DFT results

## Br-covered Si(111) at 15.6 Br atoms/nm², starting from the clean (2×2) reconstruction with adatoms and rest atoms, reaction Br(g) → Br(surface), 1.53 nm² supercell
rev-vdW-DF2//r²SCAN+rVV10 results
remark: r2SCAN+rVV10 missed its lab check on metals; a rebuilt layer, which a real surface needn't reach
mean reaction energy (from zero up to this coverage): -2.68 eV